Calculated properties

We ran r2SCAN molecular dynamics on the recoil ejection of SiH2 from the surface of H-passivated Si₀.₅Ge₀.₅(100)-2×1 (one H on every dimer atom) after an uptake of 1.6 HCl/nm² (kick along the outward normal to the group SiH2 as a whole, which has 1 Si-Si and 1 Si-Ge bonds to the surface and whose Si lies 1.87 Å below the highest atom, 1.22 nm² cell at 0 K, one trajectory after a recoil of 5.673 eV) and found that its spin magnetic moment within the atom-centered spheres of the SiH₂ at 8.95 fs into the trajectory is 0.00 μB, its spin magnetic moment within the atom-centered spheres of the SiH₂ at 19.46 fs into the trajectory is 0.00 μB, its spin magnetic moment within the atom-centered spheres of the SiH₂ at 33.43 fs into the trajectory is 0.12 μB, its spin magnetic moment within the atom-centered spheres of the SiH₂ at 52.35 fs into the trajectory is 0.09 μB, its spin magnetic moment within the atom-centered spheres of the SiH₂ at 85.35 fs into the trajectory is 0.00 μB and its spin magnetic moment within the atom-centered spheres of the SiH₂ at 131.55 fs into the trajectory is 0.00 μB. When the recoil ejection of SiH2 from the surface of HCl-modified H:Si(100)-(2×1) (0.8 added HCl/nm², originally one H per dimer atom) (kick along the outward normal to the group SiH2 as a whole, which has 2 Si-Si bonds to the surface and whose Si lies 1.78 Å below the highest atom, 1.18 nm² cell at 0 K, one trajectory after a recoil of 6.438 eV) is calculated with r2SCAN molecular dynamics, the spin magnetic moment within the atom-centered spheres of the SiH₂ at 220.36 fs into the trajectory is 0.00 μB.